Computed values

SnCdPb₃S₅ [Cm], neutral H interstitial, 30-atom cell, from the pure elements by r²SCAN => formation energy E_f 1.49 eV
Cu₄Sc₃Y [P4/mmm], neutral Y-on-Sc antisite defect (site 1 of 3), 32-atom cell, from the pure elements by HSE (remark: doubtful: it includes the strain energy of another functional's geometry) => formation energy E_f 0.32 eV